When the GaSc3N(100) surface [Pm-3m] is calculated with r2SCAN meta-GGA, the surface energy γ is 1.48 J/m^2.

We ran r2SCAN meta-GGA on the Ga2ZnO4 spinel(110) surface and found that its surface energy γ is 1.74 J/m^2.